GGA-PBEsol predicts that the band of the rock of CH3 bonded to N (the 2nd highest in wavenumber of 3 such; 3 modes per cell) at the reacting site after the step Ge-H* + Hf(NMe2)4 → Ge-Hf(NMe2)3* + HNMe2 on Ge(111), with one H on each top Ge atom (1.2 nm² cell) (remark: not checked against measurements; the product may have lower forms) has an absolute IR intensity A per cell (E-field perpendicular to the surface) of 3.6 km/mol.
HISS gives oxygen interstitial defect in a-In-Ga-O, In/Ga = 2/1 (site where the defect resides as a peroxide in charge state 0, first O coordinated by In (2.18, 2.23, 2.26 Å), second O by In (2.17, 2.43, 2.56 Å)) (remark: a learned potential made the glass; not checked against measurements, and a related check on crystals missed; a single hole may be bound too weakly; one site in one model; a lower form of another sort isn't counted) a defect correlation energy U_eff of -1.49 eV.
binary-encounter-Bethe (BEB) theory on G0W0 levels//ωB97X-D3(BJ) predicts that gaseous Fe(C6H6)(C4H6) (name: (benzene)(butadiene)iron) (remark: not checked against measurements) has a maximum of the total ionization cross section σ_ion(E) for electron collisions of 30.5 Å² and a peak position of the electron-impact ionization cross section of 76 eV.
LAK on r²SCAN geometries gives an O atom (bonded to 4 Zn; 3.94 Å from the defect) at an O vacancy (charge +2; the missing O was bonded to 4 Zn; nearest metals Zn at 2.2 Å, Zn at 2.4 Å, Zn at 2.5 Å, Zn at 2.8 Å and Zn at 3.5 Å) in amorphous oxide of In and Zn in the atomic ratio 1:3 (remark: such values missed their lab check; a learned potential made the glass) a nuclear quadrupole coupling constant C_Q of ¹⁷O of -1.71 MHz.
DD-PBE0 on HSE06 geometries predicts that B on Ga's site next to Mn on Ga's site in wurtzite GaN (P63mc) (charge +2, spin 1, about Cs symmetry, nucleus: Mn with 4 N at 1.69 to 1.85 Å, part of the defect and with the most spin) (remark: transition-metal guests' couplings missed their lab check; the orbital term is left out, and may be large) has an isotropic hyperfine constant a of ⁵⁵Mn of -81.0 MHz and a dipolar part T of the ⁵⁵Mn hyperfine interaction (A∥ = a_iso + 2T) of -30.1 MHz.
a mean-field microkinetic model on rev-vdW-DF2 (worse than guessing on published processes) gives thermal AB-cycle ALD of Ti5Si3 (A = Ti(C6H6)2, B = SiH2I2) on Si/Ti-terminated Ti5Si3(0001) (doses: 10 Pa for 2 s then 100 Pa for 10 s, with 5 s purges) (remark: this model missed its lab check; growth from the precursor alone may be false; the model has no sink for the precursor's carbon, so any that stays limits growth; no growth of Ti5Si3; that may be false, as this functional puts deposition too far uphill) a net Si atom uptake per ALD cycle at 200 °C of 0.053 atoms/nm² and a net Ti atom uptake per ALD cycle at 200 °C of 0.027 atoms/nm².
G0W0@ωB97X-D3(BJ)//ωB97X-D3(BJ) gives gaseous Al(SiCl3)Cl2 (name: dichloro(trichlorosilyl)aluminium) (remark: not checked against measurements) an electron binding energy of occupied level 2, numbered downward from the highest with degenerate levels taken together of 12.1 eV, an electron binding energy of occupied level 3, numbered downward from the highest with degenerate levels taken together of 12.5 eV, an electron binding energy of occupied level 4, numbered downward from the highest with degenerate levels taken together of 13.0 eV, an electron binding energy of occupied level 5, numbered downward from the highest with degenerate levels taken together of 13.9 eV, an electron binding energy of occupied level 6, numbered downward from the highest with degenerate levels taken together of 14.2 eV and an electron binding energy of occupied level 7, numbered downward from the highest with degenerate levels taken together of 14.9 eV.
HSE gives an intact Si–O bond close to the SiO2/polar-face GaN interface (1.3 Å into the amorphous SiO2 from interface 1, the Ga face, (0001), of GaN against SiO2, total charge 0, reaction: among the atoms of Si-O + HCl, a step that breaks O-H and forms O-H) (remark: one path at one site in one model; not checked against measurements) a reaction energy of -0.20 eV.
rev-vdW-DF2 gives Al(CH3)3* ⟶ Al(CH3)2* + CH3* on Al/Sc-terminated Al3Sc(111) with a Cp areal density of 3.0 per nm² (2.03 nm² of surface per periodic cell) (remark: this method missed its lab check on clean surfaces' barriers; the surface itself rearranges; may include a further rebuilding of the surface) an energy barrier for the surface reaction from the adsorbed initial state of 0.68 eV, a reverse activation barrier from the separately adsorbed products of 1.11 eV and an apparent activation energy relative to the gas-phase reactant of 0.13 eV.
HSE gives the Be-Ge pair (Be_Ga–Ge_Ga) in beta-Ga2O3 (C2/m, no. 12) (net charge +1, electron spin 1/2, host Ga sites with 4 bonds to O averaging 1.84 Å and 4 averaging 1.84 Å, symmetry close to C1) a total spin population on the Be atoms of -0.01 electrons, a total spin population on the Ga atoms of -0.02 electrons, a total spin population on the Ge atoms of 0.00 electrons and a total spin population on the O atoms of 1.02 electrons.
TASK on r²SCAN+rVV10 geometries gives a tetragonal-phase (P4mm) PbTiO3 (001) capacitor with a SrO-ended SrRuO3(001) lower electrode and an Ag(001) upper electrode, shorted (17-cation-plane film with TiO2 terminations, cubic-perovskite SrRuO3 and fcc Ag matched to the film in-plane lattice, sharp interfaces, single domain, P pointing toward the bottom interface after spontaneously switching from the opposite state) (remark: not checked against measurements; the top electrode is strained by up to 5.0%; sensitive to the k-mesh; carriers spilled into the film in r2SCAN+rVV10, so barriers and fields reflect a pinned band edge, not the interface) an E⊥ in the film (normal to the film plane, negative if opposing P) of -4.2 MV/cm.
HSE06 on r²SCAN geometries predicts that an extra Ir atom in amorphous ZrSiO4 (charge 0, mean over cells) (remark: not checked against measurements; a learned potential made the glass; a lower path may be missing) has a ΔE‡ for 10 Å migration from the lowest-energy site of 2.25 eV.
transition-state theory with Eckart tunneling on r²SCAN-D4//ωB97X-D3(BJ) predicts that the homogeneous gas-phase protolytic reaction between W(OH)2F4 and H2O producing W(OH)3F3 and HF (remark: the same calculation in ωB97M-V missed its lab check on rates) has a log10 rate constant (cm3 molecule-1 s-1, 100 °C, high-P limit) of -21.5, a log10 rate constant (cm3 molecule-1 s-1, 200 °C, high-P limit) of -20.2, a log10 rate constant (cm3 molecule-1 s-1, 300 °C, high-P limit) of -19.3 and a log10 rate constant (cm3 molecule-1 s-1, 400 °C, high-P limit) of -18.7.
HISS predicts that a Si dangling bond (backed by three Si) with B in place of the Si near the interface of nitrided SiO2 on Si(001) (1.4 Å into the Si from interface 1) (remark: one site in one model; shallow levels aren't counted) has a stable defect charge at EF − EV = 0, with EV that of Si of 0.00 e and a defect charge state with the Fermi level at the Si conduction band edge of -1 e.
HSE06-D3(BJ)//r²SCAN+rVV10 predicts that the reaction Cr* + MoF6(g) → [1 Mo in Cr's place, with 3 F adsorbed]* + CrF3(g) at a top Cr atom (originally bonded to 5 O) on adsorbate-free Cr2O3(01-12) (simulation cell with a 1.32 nm² cross-section parallel to the surface) (remark: not checked against measurements) has a conversion energy ΔE_conv of -0.99 eV.
PBEsol on rescaled r²SCAN geometries predicts that Cl bound to the N vacancy in HfN (Fm-3m, no. 225) (remark: not checked against measurements; the small cell strains the interstitial, raising its energy) has a log₁₀ cv for 50% Cl trapping at 100 °C (cv in vacancies per host atom) of -76.4, a log₁₀ cv for 50% Cl trapping at 400 °C (cv in vacancies per host atom) of -42.1 and a log₁₀ cv for 50% Cl trapping at 800 °C (cv in vacancies per host atom) of -26.2.